r2SCAN predicts that BPt64 in Fm-3m, No. 225 (no spin) has a volumetric mass density of 21.01 g/cm³, an E_coh per atom of 5.69 eV atom⁻¹ and a density of states at the Fermi energy of 1.892 per eV per atom.
r2SCAN gives pyrite-type platinum diantimonide in Pa-3, No. 205 a volumetric mass density of 10.59 g/cm³, an energy relative to competing phases of -183 meV per atom, an E_coh per atom of 4.12 eV atom⁻¹ and a density of states at the Fermi energy of 0.04 per eV per atom. Measurements on PtSb2 (Pa-3) find a density of 10.97 g/cm³ (geversite, X-ray density).
vdW-DF3-opt2 predicts that GeInSe3 in P-31m, No. 162 has a volumetric mass density of 5.51 g/cm³ and an energy relative to competing phases of -32 meV per atom.
r2SCAN gives CaCu6In6 in Immm, No. 71 a volumetric mass density of 8.09 g/cm³, an energy relative to competing phases of 15 meV per atom, an E_coh per atom of 3.22 eV atom⁻¹ and a density of states at the Fermi energy of 0.30 per eV per atom.
r2SCAN gives Co2Hf2In5Zr2 in P2/m, No. 10 a volumetric mass density of 9.27 g/cm³, an energy relative to competing phases of 23 meV per atom, an E_coh per atom of 4.50 eV atom⁻¹ and a density of states at the Fermi energy of 0.31 per eV per atom.
r2SCAN+rVV10 gives Hf3SiO in Cmcm a volumetric mass density of 12.28 g/cm³, an energy relative to competing phases of 89 meV per atom, an E_coh per atom of 7.11 eV atom⁻¹ and a density of states at the Fermi energy of 0.25 per eV per atom.
r2SCAN gives LiV8O14 in Pm a volumetric mass density of 4.48 g/cm³, an energy relative to competing phases of 197 meV per atom, an E_coh per atom of 5.88 eV atom⁻¹ and a density of states at the Fermi energy of 0.11 per eV per atom.
r2SCAN+rVV10 predicts that Se4Sn3Sr in R-3m, No. 166 has a volumetric mass density of 5.61 g/cm³, an energy relative to competing phases of 63 meV per atom and an E_coh per atom of 3.76 eV atom⁻¹.
PBEsol predicts that InPd2Zr in Fm-3m, No. 225 has a volumetric mass density of 9.98 g/cm³, an energy relative to competing phases of -21 meV per atom and a density of states at the Fermi energy of 0.69 per eV per atom.
r2SCAN gives K2O8RbSmV2 in P-3m1, No. 164 a volumetric mass density of 3.76 g/cm³ and an energy relative to competing phases of 9 meV per atom.
r2SCAN+rVV10 predicts that Sr2CuZn2 in C2/m has a volumetric mass density of 4.70 g/cm³, an energy relative to competing phases of 24 meV per atom, an E_coh per atom of 2.42 eV atom⁻¹ and a density of states at the Fermi energy of 0.58 per eV per atom.
r2SCAN gives arsenopyrite-type rhodium diantimonide a volumetric mass density of 8.64 g/cm³, an energy relative to competing phases of -35 meV per atom and an E_coh per atom of 3.99 eV atom⁻¹. Experiment gives it a density of 8.89 g/cm³ (arsenopyrite, 298 K).
r2SCAN+rVV10 gives As7Bi24S48Ta in P1, No. 1 a volumetric mass density of 5.95 g/cm³, an energy relative to competing phases of 55 meV per atom and an E_coh per atom of 3.35 eV atom⁻¹.
r2SCAN+rVV10 gives TlZnScS3 in Cmcm a volumetric mass density of 5.15 g/cm³ and an E_coh per atom of 4.26 eV atom⁻¹.
r2SCAN+rVV10 gives AuLa5Te4 in I4/m, No. 87 a volumetric mass density of 7.04 g/cm³, an energy relative to competing phases of 8 meV per atom, an E_coh per atom of 5.14 eV atom⁻¹ and a density of states at the Fermi energy of 0.41 per eV per atom.
r2SCAN gives Ir2PbSn2 in P63/mmc, No. 194 a volumetric mass density of 12.91 g/cm³, an E_coh per atom of 4.85 eV atom⁻¹ and a density of states at the Fermi energy of 0.33 per eV per atom.
r2SCAN+rVV10 predicts that GeIn2MgN4 in Pc, No. 7 has a volumetric mass density of 5.91 g/cm³, an energy relative to competing phases of 11 meV per atom and an E_coh per atom of 4.25 eV atom⁻¹.
r2SCAN predicts that B2Ga2H2O18P4Rb2 in P-1, No. 2 has a volumetric mass density of 3.59 g/cm³, an energy relative to competing phases of 11 meV per atom and an E_coh per atom of 5.28 eV atom⁻¹.
r2SCAN+rVV10 predicts that Bi2Ca3O in Pbam, No. 55 has a volumetric mass density of 5.81 g/cm³, an energy relative to competing phases of 124 meV per atom, an E_coh per atom of 4.04 eV atom⁻¹ and a density of states at the Fermi energy of 0.24 per eV per atom.
r2SCAN+rVV10 gives BaS3Sn in Pnma, No. 62 a volumetric mass density of 4.79 g/cm³, an energy relative to competing phases of -18 meV per atom and an E_coh per atom of 4.36 eV atom⁻¹. In the lab, BaS3Sn (monoclinic) shows a density of 4.14 g/cm³ (experimental).
r2SCAN+rVV10 predicts that Bi3S6Sb in P21/m, No. 11 has a volumetric mass density of 6.27 g/cm³, an energy relative to competing phases of 2 meV per atom and an E_coh per atom of 3.31 eV atom⁻¹.
r2SCAN+rVV10 predicts that hexagonal close-packed titanium has a volumetric mass density of 4.63 g/cm³, an E_coh per atom of 4.90 eV atom⁻¹ and a density of states at the Fermi energy of 0.803 per eV per atom. In the lab, it shows a density of 4.5 g/cm³ (wire) and a cohesive energy of 468.92 kJ/mol (hcp).
r2SCAN predicts that CoSiTi in P-62m, No. 189 has a volumetric mass density of 5.81 g/cm³, an energy relative to competing phases of 22 meV per atom, an E_coh per atom of 5.43 eV atom⁻¹ and a density of states at the Fermi energy of 0.39 per eV per atom.
r2SCAN gives MgN3Ta2 in P63/mcm, No. 193 a volumetric mass density of 11.60 g/cm³, an energy relative to competing phases of -64 meV per atom, an E_coh per atom of 6.74 eV atom⁻¹ and a density of states at the Fermi energy of 0.00 per eV per atom.
r2SCAN+rVV10 gives SiC6As2H18Cl4 in P21/c a volumetric mass density of 1.94 g/cm³, an energy relative to competing phases of 63 meV per atom and an E_coh per atom of 3.74 eV atom⁻¹.
r2SCAN+rVV10 gives PbHg7Cd24Se32 in P-43m a volumetric mass density of 6.15 g/cm³, an energy relative to competing phases of 21 meV per atom and an E_coh per atom of 2.57 eV atom⁻¹.
r2SCAN gives Hf2V2C3 in C2/m a volumetric mass density of 9.73 g/cm³, an energy relative to competing phases of 21 meV per atom, an E_coh per atom of 7.28 eV atom⁻¹ and a density of states at the Fermi energy of 0.37 per eV per atom.
r2SCAN+rVV10 gives MgO4Zn3 in Cm, No. 8 a volumetric mass density of 5.03 g/cm³, an energy relative to competing phases of 31 meV per atom and an E_coh per atom of 4.24 eV atom⁻¹.
r2SCAN+U+rVV10 gives CuGdKO3 in C2/m, No. 12 a volumetric mass density of 6.01 g/cm³ and an energy relative to competing phases of -18 meV per atom.
r2SCAN predicts that As2K2MgO10W in P1, No. 1 has a volumetric mass density of 4.07 g/cm³, an energy relative to competing phases of -11 meV per atom and an E_coh per atom of 4.91 eV atom⁻¹.
r2SCAN gives D019 MoRh3 in P63/mmc, No. 194 a volumetric mass density of 12.00 g/cm³, an energy relative to competing phases of -45 meV per atom, an E_coh per atom of 5.73 eV atom⁻¹ and a density of states at the Fermi energy of 0.83 per eV per atom.
r2SCAN gives AsCuO4 in C2/c, No. 15 a volumetric mass density of 4.15 g/cm³, an energy relative to competing phases of 58 meV per atom and an E_coh per atom of 3.98 eV atom⁻¹.